DFT results

ZnSr3N (Pm-3m), neutral nitrogen vacancy, 35-atom cell, from the pure elements
functional: DFT-PBEsol
energy of formation: 1.21 eV

Al8Mn4Sc (I4/mmm), neutral aluminum-on-manganese antisite, 26-atom cell
functional: BLYP
near-Fermi-level density of states (DOS, window half-width ≈ 0.4 eV): 0.601 states/eV per atom

Y4SeS2 (R-3m), phosphorus at the sulfur position, 1 in 8
functional: DFT-PBEsol
substitution energy: 0.73 eV

Ge5Si2 (Cm), neutral germanium vacancy (site 7 of 10), 42-atom cell, Ge-rich
functional: r²SCAN+rVV10
remark: doubtful: it includes the strain energy of another functional's geometry
energy of formation: 3.06 eV

Ti3Pt4Si4 (Immm)
functional: DFT-PBEsol
near-Fermi-level density of states (DOS, window half-width ≈ 0.4 eV): 0.551 states/eV per atom
GH: 82.39 GPa
VRH Young's modulus: 217.7 GPa
maximum phonon frequency at Γ (simulation cell): 504.3 cm^-1
νH: 0.321
polycrystalline longitudinal elastic wave velocity vl: 5.466 km/s

Lu2MgGe2 (P4/mbm), (100) face, 7.1 Å film
functional: DFT (r2SCAN)
remark: doubtful
near-Fermi-level density of states (DOS, window half-width ≈ 0.2 eV): 0.342 states/eV per atom

ZnCd4Te5 (Cm)
functional: N12
remark: doubtful: it includes the strain energy of another functional's geometry
formation energy from the elements: -0.38 eV atom⁻¹

MnScAsO (P4/nmm), neutral scandium interstitial, 32-atom cell
functional: DFT-PBEsol
near-Fermi-level density of states (DOS, window half-width ≈ 0.4 eV): 0.424 states/eV per atom
spin polarisation near the Fermi level: -6.26 %
highest spin moment of any atom: 1.597 μ_B

Ti4AuZn (P4/mmm), (110) surface, 8.5 Å film
functional: DFT (r2SCAN)
average nearest-neighbor distance: 2.711 Å
extent of the slab's atomic coordinates along the surface normal: 6.844 Å
min. internuclear distance: 2.661 Å

RuTa4 (I4/m), (110) face, 10.2 Å film
functional: hybrid DFT (HSE06)
near-Fermi-level density of states (DOS, window half-width ≈ 0.2 eV): 0.751 states/eV per atom

D022 Al3Nb, arsenic at the aluminum position (site 1 of 2), 1 in 27
functional: DFT (r2SCAN)
substitution energy: 1.38 eV

Sr2LuBiO6 (C2/m), Hf substituting for Lu, 1 in 4
functional: DFT-PBEsol
remark: doubtful
cell spin magnetic moment: 0.330 μ_B
highest spin moment of any atom: 0.027 μ_B